the defect of charge +2 in silicon comprising 2 added Al, 1 added As and 1 missing Si (geometry 035300) was studied in PBEsol, where its E − E_initial equals 0.10 eV.